Computed values

[r2SCAN+rVV10] amorphous Hf33Ba31La30Al6 oxide (remark: a learned potential made the glass): material density = 6.591 g/cm3, elastic modulus = 70.9 GPa, ⟨CN_cation⟩ = 6.16, bond length (mean) = 2.411 Å, energy of formation from the elements = -3.53 eV per atom
[DFT (r2SCAN)] a-Si59B7N34 (at.%, ρ = 2.603 g/cm³) (remark: a learned potential made the glass): static dielectric constant ε0 = 13.9
[DFT (r2SCAN)] amorphous Al27Hf26W24Nb23 oxide (remark: a learned potential made the glass): static dielectric constant ε0 = 11.7
[r2SCAN with HSE06's shift] a-Si0.65Al0.35O0.482N0.895 (remark: a learned potential made the glass): calculated Tauc optical gap = 4.78 eV, index of refraction at 633 nm = 1.907
[DFT (r2SCAN)] a-(Al2O3)0.82(Ta2O5)0.18 (remark: a learned potential made the glass): static dielectric constant ε0 = 10.1
[r2SCAN with HSE06's shift] a-Si0.68Mg0.22B0.1O1.153N0.384 (remark: a learned potential made the glass): calculated Tauc optical gap = 5.57 eV, index of refraction at 633 nm = 1.633
[r2SCAN with HSE06's shift] amorphous Ta55Nb39Zr6 oxide (remark: a learned potential made the glass): calculated Tauc optical gap = 4.35 eV, index of refraction at 633 nm = 2.111
[r2SCAN+rVV10] amorphous Si79B21 oxynitride with 18% N (remark: a learned potential made the glass): material density = 2.265 g/cm3, elastic modulus = 78.5 GPa, ⟨CN_cation⟩ = 3.76, bond length (mean) = 1.607 Å, energy of formation from the elements = -2.48 eV per atom